DFT results

(OH + H)/Ge(100)-(2×1) (one pair per dimer, all OH on one side of the row), surface Ge atom (bonded to O and 2 Ge, and to O of the adsorbate; 1.6 Å below the adsorbate-free surface's top heavy atom) beside reacted N2O (split into N2 (with no bond to the surface) and O (on Ge)), surface concentration Γ = 0.78 nm⁻² | r²SCAN+rVV10 (remark: other products may be lower) | Ge-O bond distance 1.78 Å | Ge-Ge bond distance 2.44 Å | Ge–O bond length to the adsorbate 1.79 Å